r2SCAN gives BSO4F (P3) a volume of 12.8 A^3/atom. r²SCAN+rVV10 predicts that ZnB2S4 (I-4) has a volume of 15.5 A^3/atom. r2SCAN predicts that Sc2O (Pn-3m) has a volume of 18.5 A^3/atom. r2SCAN predicts that BaCaSi (Pnma) has a volume of 33.1 A^3/atom. r2SCAN gives Al5In3O12 (Ia-3d) a volume of 10.3 A^3/atom. r2SCAN predicts that Tl3IO6 (R3) has a volume of 18.6 A^3/atom. r2SCAN predicts that AlTb7 (Fm-3m) has a volume of 29.8 A^3/atom. r²SCAN+rVV10 gives LiGa2AsTe2 (I-4m2) a volume of 26.7 A^3/atom. r2SCAN gives Sr4HgSi (I4mm) a volume of 37.1 A^3/atom. r2SCAN gives MoAlSi (P3212) a volume of 14.2 A^3/atom. r2SCAN gives HfPdO4 (Cmmm) a volume of 11.6 A^3/atom. PBEsol predicts that PdOsZrHfSb2 (R3m) has a volume of 20.8 A^3/atom. r2SCAN gives VWN2 (Pbcm) a volume of 9.8 A^3/atom. r2SCAN predicts that Au5V4N3 (P-6m2) has a volume of 12.8 A^3/atom. r²SCAN+U predicts that Ta2SnCoO8 (P-42_1m) has a volume of 11.6 A^3/atom. r2SCAN gives Sn3Ge5Si2O20 (Cmm2) a volume of 9.8 A^3/atom.